DFT results

r²SCAN ΔSCF on r²SCAN+rVV10 geometries gives a C atom (in C4H10AlO; bonded to 3 H and C; one of 2 alike) of reacted AlMe2(OiPr) (split into C4H10AlO (on Ru) and CH4 (with H from the slab, with no bond to the surface)) on H/Ru(0001) (1 ML, fcc hollow) (coverage 0.99 per nm²) (remark: not checked against measurements; other products may be lower) an initial-state part of the C 1s shift (relative to C bonded to 3 H and C in gaseous AlMe2(OiPr), after adding the adsorbate-free surface's work function) of 0.84 eV.
r²SCAN ΔSCF on r²SCAN+rVV10 geometries gives a C atom (bonded to 3 F and C) of intact adsorbed CF3COOH on clean Si(100)-p(2×2) with buckled dimers (coverage 0.85 per nm²) (remark: not checked against measurements; at best metastable, as a reacted form is lower) an initial-state part of the C 1s shift (relative to C bonded to 3 F and C in gaseous CF3COOH) of -0.47 eV.